Calculated properties

reaction SiHN(C(CH<sub>3</sub>)(NCH<sub>3</sub>))(CH<sub>3</sub>)* → Me-amd* + SiH* on Ni/Si-terminated NiSi(010) (axes b < a < c), Me-amd: N,N'-dimethylacetamidinate by optB88-vdW//rev-vdW-DF2 (remark: the same calculation in rev-vdW-DF2 missed its lab check) -> E<sub>a</sub> from the adsorbed reactant 0.48 eV
gas-phase reaction RuCp2 + Si(NH2)(OSiH3)3 → Ru(NH2)Cp + Si(OSiH3)3(cyclo[CHCHCHCHCH]), second reactant: a molecular model of an amino group on oxide; surface modeled: silicon oxynitride by PW6B95-D3(BJ)//ωB97X-D3(BJ) (remark: not checked against measurements) -> enthalpy change from reactants to products at 298 K 337.2 kJ/mol
amorphous oxide of In and Ga in the atomic ratio 3:1, In atom (bonded to 6 O; 3.74 Å from the defect) at interstitial H (charge -1; as H on metal; nearest metals In at 1.7 Å, In at 2.1 Å, In at 2.9 Å, Ga at 3.0 Å and In at 3.6 Å) by r²SCAN (remark: such values missed their lab check, which had only other elements; a learned potential made the glass; usually not the lowest form at this charge; includes a lasting rearrangement of the glass) -> quadrupole coupling constant C_Q of ¹¹⁵In -241 MHz, η<sub>Q</sub> 0.74
gaseous TeCl(SMe), name: chloro(methanethiolato)tellurium by binary-encounter-Bethe (BEB) theory on G0W0 levels//ωB97X-D3(BJ) (remark: not checked against measurements) -> electron-impact ionization rate constant (Maxwellian EEDF, T<sub>e</sub> = 2 eV) 8.2e-16 m³/s, electron-impact ionization rate constant (Maxwellian EEDF, T<sub>e</sub> = 3 eV) 5.5e-15 m³/s, electron-impact ionization rate constant (Maxwellian EEDF, T<sub>e</sub> = 5 eV) 3e-14 m³/s, electron-impact ionization rate constant (Maxwellian EEDF, T<sub>e</sub> = 10 eV) 1.3e-13 m³/s
hydroxyl-covered (0001) face of alpha-Al<sub>2</sub>O<sub>3</sub> bearing 15.3 bridged OH groups per square nanometre, C atom (bonded to O and 2 C; one of 6 alike) of intact adsorbed In(acac)3, areal coverage of 0.73 per square nanometer by HSE06 ΔSCF on r2SCAN+rVV10 geometries (remark: its lab check passed, but had no case like this; less sure, as electrons probably drifted into a level that the hole pulls down) -> E<sub>B</sub>(C 1s) (adsorbate-free surface E<sub>vac</sub> = 0, calibrated to one experimental line) 291.57 eV
B1 N1 (space group F-43m, no. 216), Mn-for-B substitution (Mn<sub>B</sub>), μ<sub>tot</sub>(q = 0) = 4 μB, μ<sub>tot</sub>(q = -1) = 5 μB by HSE06 + one-dimensional multiphonon theory (remark: other routes probably dominate; such values missed their lab check badly, and real capture can be far faster) -> direct non-radiative multiphonon capture cross-section for electrons at 300 K, defect initially in charge state 0 1.1e-23 cm², direct non-radiative multiphonon capture cross-section for electrons at 150 K, defect initially in charge state 0 1.1e-23 cm², direct non-radiative multiphonon capture cross-section for electrons at 450 K, defect initially in charge state 0 1.9e-23 cm², direct multiphonon rate coefficient for electron capture at T = 300 K into the defect with initial charge q = 0 1.9e-16 cm³/s, local Arrhenius activation energy of the electron-capture cross-section σ<sub>n</sub> at about 300 K, trap charge 0 before capture 0.02 eV
α-cristobalite SiO<sub>2</sub> (101) with a trimethylsiloxy grafting density of 2.4 nm⁻² and a surface OH density of 2.4 nm⁻², N atom (in a molecule with no bond to the surface; bonded to H and 2 C) of intact adsorbed imidazole, areal coverage of 0.61 per square nanometer by r2SCAN ΔSCF on r2SCAN+rVV10 geometries (remark: its lab check passed, but had no case like this; one of several forms of this termination) -> E<sub>B</sub>(N 1s) (adsorbate-free surface E<sub>vac</sub> = 0, calibrated to one experimental line) 406.00 eV
bare β-Si<sub>3</sub>N<sub>4</sub> (0001) surface, N atom (in C8H19N2Si; bonded to C and Si, and to Si of the surface; N-C 1.53 Å, N-Si 1.84 Å, N-surface Si 1.77 Å) of reacted SiH2(NHtBu)2 (split into C8H19N2Si (on N and Si), H (on Si) and 2 × H (on N)), areal coverage of 0.67 per square nanometer by r2SCAN+rVV10 (remark: the surface is metastable, as it has a lower form; other products may be lower) -> height z (z = 0 at the top heavy atom of the adsorbate-free surface) 1.2 Å
*CCCHO → *CHCC + *O over Ir(100) by RPBE//rev-vdW-DF2 -> E<sub>a</sub> from the adsorbed reactant 0.90 eV
AbA AbA WSSe bilayer, upper layer S-W-Se and lower layer Se-W-S (bottom to top), vertical pressure P<sub>z</sub> = 8 GPa, site labels in bottom-up order, uppercase anions by rev-vdW-DF2 (remark: not checked against measurements; sensitive to the choice of valence shells) -> enthalpy relative to AbA BcB stacking 339.83 meV per unit cell, interlayer distance between facing atomic planes 3.108 Å
diamond-cubic Ge, interstitial Li neighboring Si at a substitutional site (Li<sub>i</sub>–Si<sub>Ge</sub>), at the measured lattice, charge +1, atom: Si with 4 Ge at 2.41 to 2.45 Å and 1 Li at 2.86 Å, part of the defect by PBEsol ΔSCF on r2SCAN geometries (remark: such values missed their lab check; one k-point can split like atoms by about 0.3 eV; the frozen core may make Si's shifts 10 to 20% too large) -> Si 2p core-level shift with respect to Si_Ge in the 0 charge state 0.27 eV
As-site-doped AlAs (F-43m) with 3.4×10²⁰ C atoms per cm³ (1.56% of that sublattice), non-SOC calculation, ordered array of neutral impurities, host at its undoped r2SCAN lattice constants by r²SCAN (remark: not checked against measurements) -> rigid-band E<sub>V</sub> − E<sub>F</sub> of the undoped host at the same hole density 0.090 eV, D(E<sub>F</sub>) for rigid bands of the pure host at matched hole density 5.6e+21 per eV per cm³
Ru1 Si1 (space group Pm-3m, no. 221), pure shear stress on the (123) plane in the [-1-11] direction by RPBE -> τ<sub>true</sub> at shear strain γ = 1.4% 1.58 GPa, τ<sub>true</sub> at shear strain γ = 3.5% 4.09 GPa, τ<sub>true</sub> at shear strain γ = 7% 8.60 GPa, τ<sub>true</sub> at shear strain γ = 10.5% 12.7 GPa, τ<sub>true</sub> at shear strain γ = 14% 15.2 GPa
Si/Sn co-doped orthorhombic Pbcn HfO<sub>2</sub> with 3.12% Si and 3.12% Sn on the cation sites, zero pressure, one Hf<sub>30</sub>SiSnO<sub>64</sub> SQS by HSE06 on r2SCAN+rVV10 geometries (remark: not checked against measurements) -> computed electronic band gap (counting any defect levels) 6.04 eV
reaction Si2Cl6* → SiCl2SiCl3* + Cl* on Si-terminated PtSi(011) (axes b < a < c) precovered with 5.7 Cl per nm², slab cell with a surface area of 1.58 nm² by r2SCAN+rVV10//rev-vdW-DF2 (remark: the same calculation in rev-vdW-DF2 missed its lab check on clean surfaces' barriers; the surface itself rearranges; DFT didn't follow the whole path; it binds differently on the clean surface) -> ΔE<sub>a</sub>,app (covered − clean), with gas-phase reference states 2.25 eV
ScAl (space group Pm-3m), Cu migration by the vacancy mechanism, on Sc's site, paired with a vacancy of Sc, rich limits set by the pure elements or spontaneous vacancies, ignoring other compounds by RPBE on r2SCAN geometries (remark: the same calculation in r2SCAN missed its lab check; the whole cell distorts, so it may depend on the cell's size; may not be converged with the cell's size; an upper bound; diffusion in real samples may be far faster) -> Q with thermal equilibrium vacancies (Sc-rich limit) 2.40 eV, Q with thermal equilibrium vacancies (Al-rich limit) 1.54 eV
the aqueous cleavage of the Si-Br bond of Si(SiH3)3-Br (a cluster model of silicon after a halogen's etch) by acid hydrolysis with H3O⁺, 2 further explicit waters, etchant at 1 mol/L, associative path by PBE0-D3(BJ)/SMD//B3LYP-D4 (remark: this method missed its lab check; probably too high, as the hydronium must stay beside the bond) -> Gibbs energy change ΔG for forming the prereaction complex from the separated reactants at 25 °C 34.4 kJ/mol, relative Gibbs energy of the intermediate adduct (25 °C, separated reactants taken as zero) 60.0 kJ/mol, relative Gibbs energy of the post-reaction complex (25 °C, separated reactants as zero) 68.4 kJ/mol
the aqueous cleavage of the Si-Ge bond of SiH(OH)2-GeH3 (a cluster model of SiGe) by acid hydrolysis with H3O⁺, 3 further explicit waters, etchant at 1 mol/L, an alternative to the lowest path found, associative path by ωB97M-V/SMD//B3LYP-D4 (remark: this method missed its lab check; a structure keeps a stray imaginary mode; probably too high, as the hydronium must stay beside the bond; ωB97M-V's barriers for Ge and SiGe are far above those from measured etch rates) -> activation free energy at 25 °C (largest rise from the reactants or any earlier minimum) 129.0 kJ/mol
bixbyite In<sub>2</sub>O<sub>3</sub>, Ti-for-In substitution neighboring a C-for-O substitution (Ti<sub>In</sub>–C<sub>O</sub>), charge +2, C1 symmetry, local vibrational mode: the 2nd highest of 2, mainly a stretch of Ti-C by HSE06 at r2SCAN's lattice (remark: its lab check passed, but had no case like this) -> wave number within the harmonic approximation 704 1/cm
free-standing (001) slab of monoclinic (P21/c) ZrO<sub>2</sub> with 6 cation layers, 2×1 lateral cell (54 Å²), no adsorbates, 1 substitutional Ce at Zr sites, dopants in cation layer 1 from the surface by r2SCAN+rVV10 (remark: this method missed its lab check) -> Ce segregation energy relative to the film center, negative when favorable -0.792 eV per Ce
an extra Sr atom in amorphous HfO2, charge +2, mean over cells' lowest sites by r²SCAN (remark: a learned potential made the glass) -> Bader partial charge of strontium 1.60 e, total magnetization 0.0 Bohr magnetons
Co grain-boundary diffusion in the (20-21)[1-210] symmetric tilt GB of HCP Ru by RPBE (remark: the same calculation in r2SCAN missed its lab check) -> excess energy of Co on a substitutional site over the most favorable Co configuration there 0.00 eV, E(Co_Ru + V_Ru pair) − E(most stable Co state there) 1.72 eV
reaction Ni(CH<sub>2</sub>CHCH<sub>2</sub>)<sub>2</sub>* → Ni(CH<sub>2</sub>CHCH<sub>2</sub>)(CH<sub>2</sub>CCH<sub>2</sub>)* + H* on Ni-terminated δ-Ni<sub>2</sub>Si(100) (axes b < a < c) precovered with 2.9 CH<sub>2</sub>CHCH<sub>2</sub> per nm², slab cell with a surface area of 1.05 nm² by optB88-vdW//rev-vdW-DF2 (remark: the same calculation in rev-vdW-DF2 missed its lab check on clean surfaces' barriers; the layer rearranges into a higher form than its reference, and a lower one may exist; it binds differently on the clean surface) -> ΔE<sub>a</sub>,app (covered − clean), with gas-phase reference states 2.35 eV
diamond cubic Si, interstitial N neighboring Bi at a substitutional site (N<sub>i</sub>–Bi<sub>Si</sub>), μ<sub>tot</sub>(q = +1) = 1 μB, μ<sub>tot</sub>(q = 0) = 0 μB by r²SCAN (remark: other motions may carry the capture; such barriers missed their lab check, and real ones can be far lower) -> Marcus activation energy for electron capture by the defect in charge state +1 0.11 eV
ZnF<sub>2</sub>(110), top Zn atom (originally bonded to 5 F) carrying 1 OH (the surface has 1 F fewer), 1.65 nm² slab cell by r2SCAN+rVV10 -> atomic charge of Zn from Bader analysis 1.49 e, Q<sub>Bader</sub>(ligands, total) -0.61 e, outward relaxation of the Zn atom 0.02 Å, minimum Zn-surface bond length 1.97 Å, number of surface atoms still bonded to the Zn atom 4
Si–O bond scission in aqueous SiF<sub>3</sub>-OSiF<sub>3</sub>, a molecular model of SiO<sub>2</sub>, by H2O with the aid of H<sub>3</sub>PO<sub>4</sub>, 3 added explicit waters, c(etchant) = 1 mol/L, along the associative path by ωB97M-V/SMD//B3LYP-D4 (remark: this method missed its lab check; the change with temperature is unreliable) -> activation free energy at 80 °C (largest rise from the reactants or any earlier minimum) 40.5 kJ/mol, per-bond log10 TST rate (rate in s⁻¹) for 1 M etchant at T = 80 °C 6.9, activation free energy at 160 °C (largest rise from the reactants or any earlier minimum) 55.8 kJ/mol, per-bond log10 TST rate (rate in s⁻¹) for 1 M etchant at T = 160 °C 6.2
amorphous In-Ga oxide (In:Ga = 1:5), O atom (bonded to 1 In and 2 Ga; 3.69 Å from the defect) at interstitial H (charge -1; as a hydroxyl; nearest metals Ga at 2.6 Å, In at 2.7 Å, Ga at 2.8 Å, Ga at 2.9 Å and Ga at 3.2 Å) by HSE06 on r2SCAN geometries (remark: such values missed their lab check; a learned potential made the glass; metals trap two of the electrons, and in HSE06 such forms are almost never as stable as charge +1; includes a lasting rearrangement of the glass) -> C_Q(¹⁷O) 6.05 MHz
gaseous Zn(nPr), name: propylzinc by binary-encounter-Bethe (BEB) theory on G0W0 levels//ωB97X-D3(BJ) (remark: not checked against measurements) -> 8 eV total electron ionisation (EI) cross-section 0.178 Å², 10 eV total electron ionisation (EI) cross-section 0.571 Å², 12 eV total electron ionisation (EI) cross-section 1.13 Å², 15 eV total electron ionisation (EI) cross-section 2.54 Å², 20 eV total electron ionisation (EI) cross-section 5.17 Å², 30 eV total electron ionisation (EI) cross-section 8.90 Å²
3C-SiC (space group F-43m), C on Si's site next to N on C's site, 3C polytype, charge 0, spin 1/2, about C3v symmetry, nucleus: C with 1 C at 1.56 Å and 3 Si at 1.91 to 1.94 Å, 1.56 Å from the atom with the most spin, mean of 3 alike by HSE -> ¹³C hyperfine tensor eigenvalue with the smallest absolute value -12.9 MHz, intermediate-magnitude principal value of the ¹³C hyperfine tensor -15.0 MHz, largest-magnitude principal value of the ¹³C hyperfine tensor -16.5 MHz, core contribution to A<sub>iso</sub>(¹³C) 1.50 MHz
gaseous ZrCl2, name: zirconium dichloride by binary-encounter-Bethe (BEB) theory on G0W0 levels//ωB97X-D3(BJ) (remark: not checked against measurements) -> maximum total electron ionization cross section σ<sub>max</sub> 12.5 Å², electron energy at the ionization cross section maximum 64 eV
reaction Al(N(CH3)2)* → Al* + N(CH3)2* on Al-terminated D023-ZrAl3(110) by harmonic transition-state theory on rev-vdW-DF2 (remark: this method missed its lab check on barriers; the barrier may be too low, as DFT didn't follow the whole path) -> log10 of the forward rate constant in s⁻¹ at 200 °C 7.8, log10 of the forward rate constant in s⁻¹ at 300 °C 8.9, log10 of the forward rate constant in s⁻¹ at 400 °C 9.6, log10 of the backward rate constant in site⁻¹ s⁻¹ at 300 °C and unit coverages 3.4
bilayer of a-ZrO<sub>2</sub> on top of a-Al<sub>2</sub>O<sub>3</sub>, O atom (bonded to 4 Zr at 2.13 to 2.27 Å; 2.3 Å from the defect's centre; 4.2 Å into the amorphous ZrO2 from the interface) at an O vacancy (charge 0; 5.5 Å into the amorphous ZrO2 from the interface) in a stack by HSE06 ΔSCF (remark: atoms' shifts narrowly missed their lab check; one small model of the interface) -> O 1s BE shift vs. the same atom without the defect -0.06 eV